Compound & Space group & Theory & Result \\
\hline
BiGeS4 & P2/c & r2SCAN+rVV10 & volume per atom 25.5 Å³/atom \\
Mn₃AlAs₃ & Cm & r2SCAN+rVV10 & enthalpy of formation -0.34 eV per atom \\